{"compound": "cubic WAl6Ge", "space_group": "Pm-3, #200", "method": "r2SCAN meta-GGA", "enthalpy of formation [eV/atom]": -0.08}
{"compound": "tetragonal Mn2Pu3N6", "space_group": "I4/mmm, #139", "method": "r2SCAN meta-GGA", "enthalpy of formation [eV/atom]": -1.20}
{"compound": "monoclinic CaY3Ir", "space_group": "P2_1/m, #11", "method": "r2SCAN meta-GGA", "enthalpy of formation [eV/atom]": -0.43}
{"compound": "orthorhombic LaHfNi10", "space_group": "Pmmm, #47", "method": "r2SCAN meta-GGA", "enthalpy of formation [eV/atom]": -0.24}